[HSE] In2TeSe (space group Fmmm), -1.5% biaxial strain in the (010) plane: calculated electronic band gap = 0.23 eV